{"formula": "Ir(CH2CHCH2)(CO)* → Ir(CO)* + CH2CHCH2* on Ir(100)", "xc": "RPBE//rev-vdW-DF2", "barrier height from the adsorbed reactant to the transition state [eV]": 0.31}
{"formula": "the reaction HCOOH* → COOH* + H* on Mo(321) precovered with 7.2 Cl per nm²", "case": "1.11 nm² cell", "xc": "optB88-vdW//rev-vdW-DF2", "remark": "the same calculation in rev-vdW-DF2 missed its lab check on clean surfaces' barriers; the layer rearranges into a higher form than its reference, and a lower one may exist; the barrier may be too high, as the path starts above the reactants' lowest state", "barrier height from the adsorbed reactant to the transition state [eV]": 0.62}